With DFT-r2SCAN, we obtain for AgBiF6Zn (#163) a mean Bader basin volume (Ag) of 20.8 Å³, a mean Bader basin volume (Bi) of 18.4 Å³, a mean Bader basin volume (Zn) of 8.7 Å³ and a mean Bader basin volume (F) of 15.0 Å³.
Calculations on MgPt5Si (#123) with DFT-r2SCAN yield a mean Bader basin volume (Mg) of 5.0 Å³, a mean Bader basin volume (Pt) of 19.1 Å³ and a mean Bader basin volume (Si) of 7.3 Å³.
Calculations on CaFe2O4-type BaDy2S4 with r2SCAN+rVV10 yield a mean Bader basin volume (Ba) of 25.6 Å³, a mean Bader basin volume (Dy) of 15.7 Å³ and a mean Bader basin volume (S) of 30.1 Å³.
Calculations on CuGa4Rh3 (#139) with DFT-r2SCAN yield a mean Bader basin volume (Rh) of 16.5 Å³, a mean Bader basin volume (Cu) of 12.4 Å³ and a mean Bader basin volume (Ga) of 11.7 Å³.
Calculations on MoN8Ti7 (#225) with DFT-r2SCAN yield a mean Bader basin volume (Ti) of 7.6 Å³, a mean Bader basin volume (Mo) of 11.5 Å³ and a mean Bader basin volume (N) of 11.0 Å³.
With r2SCAN+rVV10, we obtain for C3H5F6FeN4O3P (#2) a mean Bader basin volume (F) of 14.5 Å³.
With DFT-r2SCAN, we obtain for CCo2Sc2Sn2 (#12) a mean Bader basin volume (Sc) of 11.3 Å³, a mean Bader basin volume (Co) of 13.7 Å³, a mean Bader basin volume (Sn) of 26.7 Å³ and a mean Bader basin volume (C) of 13.2 Å³.
With DFT-r2SCAN, we obtain for K2NpO6Tl3 (#12) a mean Bader basin volume (K) of 19.2 Å³, a mean Bader basin volume (Tl) of 29.1 Å³, a mean Bader basin volume (Np) of 13.3 Å³ and a mean Bader basin volume (O) of 15.1 Å³.
Calculations on AuCaZn (#62) with DFT-r2SCAN yield a mean Bader basin volume (Ca) of 14.0 Å³, a mean Bader basin volume (Au) of 31.1 Å³ and a mean Bader basin volume (Zn) of 18.2 Å³.
Calculations on Au5O2Rb7 (#71) with DFT-r2SCAN yield a mean Bader basin volume (Rb) of 27.6 Å³, a mean Bader basin volume (Au) of 42.5 Å³ and a mean Bader basin volume (O) of 16.5 Å³.
With DFT-r2SCAN, we obtain for Au6SnSb2 (Fdd2) a mean Bader basin volume (Au) of 22.3 Å³, a mean Bader basin volume (Sn) of 19.2 Å³ and a mean Bader basin volume (Sb) of 22.0 Å³.
Calculations on Ba2Pd6GaSi (C2/m) with DFT-r2SCAN yield a mean Bader basin volume (Ba) of 26.0 Å³, a mean Bader basin volume (Pd) of 22.0 Å³, a mean Bader basin volume (Ga) of 16.3 Å³ and a mean Bader basin volume (Si) of 13.6 Å³.